First-principles data

Task: estimate the r2SCAN+rVV10 result for C13H9Cl2N5O2S [P-1, No. 2].
Answer: mean Bader charge on carbon atoms 0.14 e, mean Bader charge on hydrogen atoms 0.16 e, mean Bader charge on oxygen atoms -1.38 e, mean Bader charge on nitrogen atoms -0.65 e, mean Bader charge on sulfur atoms 3.18 e and mean Bader charge on chlorine atoms -0.20 e

Q: What does r2SCAN+rVV10 give for zirconium trisulphide [P21/m, No. 11]?
A: The mean Bader charge on zirconium atoms is 2.12 e and the mean Bader charge on sulfur atoms is -0.71 e.

Q: What does r2SCAN+U give for rubidium iron tetrafluoride [Pmmn, No. 59]?
A: The mean Bader charge on rubidium atoms is 0.92 e, the mean Bader charge on iron atoms is 2.15 e and the mean Bader charge on fluorine atoms is -0.77 e.

Q: What does DFT-r2SCAN give for PdNi3TiZrHfAs4 [Pm, No. 6]?
A: The mean Bader charge on hafnium atoms is 1.64 e, the mean Bader charge on zirconium atoms is 1.64 e, the mean Bader charge on titanium atoms is 1.44 e, the mean Bader charge on nickel atoms is -0.17 e, the mean Bader charge on palladium atoms is -0.62 e and the mean Bader charge on arsenic atoms is -0.90 e.

Task: estimate the DFT-r2SCAN result for Ni3Sn [Fm-3m].
Answer: mean Bader charge on nickel atoms -0.17 e and mean Bader charge on tin atoms 0.50 e

Q: What does r2SCAN+U give for Sr2VMoO6 [I4/mmm]?
A: The mean Bader charge on strontium atoms is 1.64 e, the mean Bader charge on vanadium atoms is 2.03 e, the mean Bader charge on molybdenum atoms is 2.54 e and the mean Bader charge on oxygen atoms is -1.31 e.

Task: estimate the DFT-r2SCAN result for PdLa3 [Pnma, No. 62].
Answer: mean Bader charge on lanthanum atoms 0.62 e and mean Bader charge on palladium atoms -1.85 e

Q: What does r2SCAN+rVV10 give for HoLa2Na3Se6 [C2/m, No. 12]?
A: The mean Bader charge on sodium atoms is 0.86 e, the mean Bader charge on lanthanum atoms is 1.84 e, the mean Bader charge on holmium atoms is 1.90 e and the mean Bader charge on selenium atoms is -1.36 e.